Simulation summary

Within r²SCAN, D019 Ti3In (P63/mmc) is found to have an atomic volume of 18.0 A^3/atom.
Within r²SCAN, the (211) surface plane of Sr2PtAs2 (Immm) is found to have an E_surf of 0.72 J/m^2.
The (103) surface of Sc7Ti2TaN10 (P-1) was studied in r²SCAN, where its electron work function equals 2.25 eV.
The (1-11) surface plane of ordered Zr0.75Ti0.25O2 (P1) was studied in r²SCAN, where its E_surf equals 1.26 J/m^2.
CrO2 (I4/m) was studied in r2SCAN+rVV10, where its maximum plasma frequency equals 1.53 eV and its ratio of the largest to the intermediate principal plasma frequency equals 1.4.
The (01-12) surface plane of Cs2TlIBr2 (P-3m1) was studied in r²SCAN, where its ionization energy equals 5.57 eV.
Li16Al4SiTe12 (I23) was studied in HSE, where its formation energy per atom equals -0.90 eV/atom.
Within r²SCAN, BiInTe2 (R3m) is found to have a ρ_calc of 6.75 g/cc, an E_hull (compound itself excluded from the hull) of 100 meV atom⁻¹ and an E_coh per atom of 2.56 eV/atom.
Within r2SCAN+rVV10, BaSi2PN5 (P212121) is found to have a magnetic moment per atom of 0.00 Bohr magnetons per atom.
Within HSE, CaB2O4 (Pbcn) is found to have an electronic contribution to the dielectric constant of 2.61, a minimum optical phonon frequency at q = 0 of 75 cm-1 and a highest zone-centre vibrational frequency including the LO shift of 1623 cm-1.
Ta5Se8 (C2/m) was studied in r2SCAN+rVV10, where its ρ_calc equals 9.02 g/cc, its E_hull (compound itself excluded from the hull) equals 56 meV atom⁻¹, its E_coh per atom equals 5.72 eV/atom and its DOS(E_F) equals 0.36 per eV per atom.
Within r²SCAN, trigonal YOF is found to have a high-frequency dielectric constant ε_∞ (r2SCAN) of 3.24.